First-principles data

compound & space group & case & theory & remark & result \\
\hline
α-cristobalite SiO2(101) with 4.9 single silanols per nm² & - & Al atom (in AlCl2; bonded to 2 Cl, and to 2 O of the surface) of the adsorbed product of the step O-H* + AlCl3 → O-AlCl2* + HCl, coverage 0.61 per nm² & r²SCAN ΔSCF on r²SCAN+rVV10 geometries & not checked against measurements; the product may have lower forms & Al 2p3/2 core-level shift with respect to Al bound to 3 Cl atoms in gaseous AlCl3 -1.62 eV; initial-state component of the Al 2p3/2 binding energy shift with respect to Al coordinated by 3 Cl atoms in gaseous AlCl3 -1.01 eV; final-state relaxation contribution to the Al 2p3/2 chemical shift from aluminum bonded to 3 chlorine atoms in the free AlCl3 molecule -0.61 eV \\
a-InGaO (In:Ga = 3:1) & - & O atom (bonded to 4 In at 2.10 to 2.31 Å) (the lower in coupling of 2 such), pristine structure from quench run 4 & HSE06 on r²SCAN geometries & such values missed their lab check; a learned potential made the glass & ¹⁷O quadrupole coupling constant (C_Q) -2.28 MHz \\
clean Si(001)-2×1 with −1.5% in-plane biaxial strain & - & reaction BH3(g) → BH2* + H* (dissociative adsorption) at the two atoms of one dimer (bare Si and bare Si), 2.29 nm² supercell & r²SCAN+rVV10 & - & B-Si bond length of the newly formed bond in the product 1.94 angstrom; H-Si bond length of the newly formed bond in the product 1.50 angstrom \\
InGaZnO4 (amorphous, low density, 4.75 g/cm³) & - & O atom (bonded to 1 In, 1 Ga and 1 Zn; 3.20 Å from the defect) at interstitial H (charge +1; as a hydroxyl; nearest metals Ga at 2.4 Å, Zn at 2.5 Å, Zn at 2.7 Å, Zn at 2.7 Å and Zn at 3.2 Å) & LAK on r²SCAN geometries & such values missed their lab check; a learned potential made the glass & ¹⁷O quadrupole coupling constant (C_Q) 4.80 MHz \\
the gas-phase dissociative ionization e⁻ + RuOBr → RuBr + O⁺ + 2 e⁻ & - & - & r²SCAN-D4//ωB97X-D3(BJ) & not checked against measurements; a ground state's spin is unsure & thermochemical threshold E_th(0 K) 18.84 eV \\
r-TiO2 (rutile phase) & - & (110) film clamped to the lattice of RuO2, space group Cmm2, the ideal rutile cell's axes a ≤ b & GGA-PBEsol & not checked against measurements; the cell is polar, so this may be a frozen ferroelectric's response; undoped rutile TiO2 comes out much too soft & point-charge polarization with formal ionic charges 35.1 μC/cm² \\
Al3Sc & Pm-3m & 0.2 atomic percent excess scandium & RPBE + transition-state theory with r²SCAN vibrations & the same calculation in r2SCAN missed its lab check on diffusion in compounds; a lower path may exist & diffusion activation energy Q of Al for net transport, not tracer diffusion, at 300 °C 1.60 eV; log10 D_Al (cm²/s) at 100 °C, net transport, not tracer -24.1; log10 D_Al (cm²/s) at 300 °C, net transport, not tracer -16.6; log10 D_Al (cm²/s) at 400 °C, net transport, not tracer -14.5 \\
gaseous IrH(PF3)4 & - & N2 bath gas at 100 Pa, reactant at 10 Pa & unimolecular rate theory on CCSD(T)//PBE0-D3(BJ) & the same calculation in ωB97M-V missed its lab check on main-group rates & log10(k_max / s⁻¹) for total one-step unimolecular decomposition at 100 °C, with k_max an upper bound -2.2; log10(k_max / s⁻¹) for total one-step unimolecular decomposition at 200 °C, with k_max an upper bound 2.6; log10(k_max / s⁻¹) for total one-step unimolecular decomposition at 300 °C, with k_max an upper bound 5.6; log10(k_max / s⁻¹) for total one-step unimolecular decomposition at 400 °C, with k_max an upper bound 6.5; lower-limit temperature for total one-step unimolecular decomposition at 0.01 s⁻¹ 105 °C \\
Lu-doped wurtzite Ga0.75Sc0.25N with Lu on 2.08% of cation sites & - & stress-free, Ga35Sc12LuN48 SQS supercell, one configuration & HSE06 on r²SCAN+rVV10 geometries & this method missed its lab check & calculated bandgap (counting any defect levels) 3.64 eV \\
CH2CCCHCHC on Rh(211) & - & - & optB88-vdW//rev-vdW-DF2 & the same calculation in rev-vdW-DF2 missed its lab check & energy of formation from CH4(g) and H2(g) 5.60 eV \\
transition state for conversion of NbI5 and HCOOH into Nb(HCOO)I4 and HI by homogeneous vapor-phase protonolysis & - & singlet reaction channel & ωB97X-D3(BJ) & - & interatomic distance R(Nb-I) of the cleaving bond 3.05 angstrom; Mayer bond order of the breaking Nb–I bond 0.51; interatomic distance R(H-O) of the cleaving bond 2.40 angstrom; Mayer bond order of the breaking H–O bond 0.00; interatomic distance R(Nb-O) of the incipient bond 1.91 angstrom; Mayer bond order of the developing niobium–oxygen bond 0.88 \\
Cd (single atom) / free-standing 1L h-BN with divacancy & - & - & r²SCAN+rVV10 & not checked against measurements; leaving the opening costs more & penetration barrier through the sheet from the landing site 0.03 eV \\
isolated As⁰–Pb⁰ atom pair & - & lowest potential curve found, separated-atom asymptote set to zero & scalar-relativistic PBE0 & not checked against measurements & E_int at R = 0.8 Å 603.7 eV; E_int at R = 0.9 Å 370.5 eV; E_int at R = 1 Å 229.5 eV \\
an isolated pair of neutral Mg and Lu atoms & - & lowest electronic state found, spin-unrestricted & scalar-relativistic LDA & unlike r2SCAN's & net number of unpaired spins at a separation of 0.9 Å 1; net number of unpaired spins at a separation of 2 Å 3; net number of unpaired spins at a separation of 2.2 Å 3; net number of unpaired spins at a separation of 2.4 Å 1 \\
tetragonal HfO2 & - & Ta in an interstitial position (Ta(i)), optimal growth conditions for doping, Ta at 0 eV on a chemical-potential scale where the pure element is 0 & r²SCAN with HSE06 band edges & a lower state may be missing; an unsure finite-size correction; not checked against measurements & formation energy in the +4 charge state with the Fermi level at the valence band maximum -10.67 eV \\
bimolecular gas-phase O-transfer step from Co(CO)2(NO) + N2O to CoO(CO)2(NO) + N2 & - & - & ωB97M-V//ωB97X-D3(BJ) & this method missed its lab check on transition metals' reaction enthalpies; spin-contaminated; a species has a lower, rearranged form & ΔH_rxn at 298 K -100.0 kJ mol⁻¹; Gibbs free energy of reaction at 100 °C and 1 bar -107.1 kJ mol⁻¹; Gibbs free energy of reaction at 200 °C and 1 bar -109.0 kJ mol⁻¹; Gibbs free energy of reaction at 300 °C and 1 bar -110.9 kJ mol⁻¹; Gibbs free energy of reaction at 400 °C and 1 bar -112.9 kJ mol⁻¹ \\
r-TiO2 (rutile phase) & - & (100) film clamped to the lattice of SnO2, space group Pnn2 & r²SCAN+rVV10 & not checked against measurements & average bond length at the Ti sites 1.920 angstrom; shortest nearest-neighbour bond length at Ti sites 1.842 angstrom; ECN of Ti 4.6; maximum displacement of titanium atoms from their ideal sites 0.28 angstrom; maximum displacement of oxygen atoms from their ideal sites 0.06 angstrom \\
gas-phase reaction TiCpH(NMe2)2 → TiCp(NMe2) + HNMe2 & - & - & PBE0-D3(BJ) & - & imaginary frequency of the transition state (absolute value) 1338 cm-1; interatomic distance between titanium and hydrogen in the transition state, for the bond that breaks 1.796 angstrom; interatomic distance between titanium and nitrogen in the transition state, for the bond that breaks 2.016 angstrom; R_TS(N-H) for bond formation 1.350 angstrom \\
O⁻ production by DEA to gas-phase WOBr with WBr as the neutral fragment & - & - & CCSD(T)//ωB97X-D3(BJ) & not checked against measurements; some of this molecule's thresholds have a large triples correction & thermochemical threshold E_th(0 K) 6.20 eV \\
bare Mo(110) & - & reaction Mo(cht)(CO)3 → Mo(cht)(CO)2* + CO* (Mo(cht)(CO)3 = tricarbonyl(cycloheptatriene)molybdenum), 1.12 nm² cell & optB88-vdW//r²SCAN+rVV10 & r2SCAN+rVV10 missed its lab check on barriers; a higher saddle may lie on the way; the adsorbed molecule has a nearly broken bond & surface reaction barrier starting from the adsorbed state 0.30 eV \\
gaseous TaCl & - & name: tantalum monochloride & ωB97M-V//ωB97X-D3(BJ) & the singlet is spin-contaminated, so the true gap is probably about twice this; a ground state's spin is unsure & S–T gap E_singlet − E_triplet (without ZPVE) 0.33 eV \\
4H-SiC & P63mc & Si-site Pd (Pd(Si)), minimum-energy configuration at every charge state & HSE & not checked against measurements & defect relaxation volume in charge state -1 at E_F = E_VBM 7.3 Å^3; trace of the relaxation volume tensor for q = -1, E_F at the CBM 6.9 Å^3; formation energy shift per percent of tensile biaxial (001) strain, q = -1, at E_F = E_V -154 meV/%; strain coefficient of the formation energy for uniaxial stress along [100], tension positive, charge state q = -1, E_F = VBM -61 meV/% \\
clean Si(001) 2×1 & - & reaction SiH3CH3(g) → SiH2CH3* + H* (dissociative adsorption; SiH2CH3 goes to the Si atom and H to the Ga atom) at the two atoms of one dimer (bare Si and bare Ga), 2.36 nm² supercell & r²SCAN+rVV10 & this method missed its lab check on barriers; a lower path may exist & barrier height referenced to the adsorbed state 0.68 eV; TS energy vs. separated reactants 0.14 eV; reverse reaction barrier 1.50 eV; overall energy barrier (largest rise from any state to a later one) 0.68 eV \\
a-InGaZnO (In:Ga:Zn = 2:2:1) & - & O atom (bonded to 1 In, 2 Ga and 1 Zn; 3.34 Å from the defect) at interstitial H (charge -1; as a hydroxyl; nearest metals Ga at 2.4 Å, In at 2.4 Å, Zn at 2.5 Å, Zn at 2.7 Å and In at 3.1 Å) & HSE06 on r²SCAN geometries & such values missed their lab check; a learned potential made the glass; metals trap two of the electrons, and in HSE06 such forms are almost never as stable as charge +1; includes a lasting rearrangement of the glass & ¹⁷O quadrupole coupling constant (C_Q) -2.79 MHz \\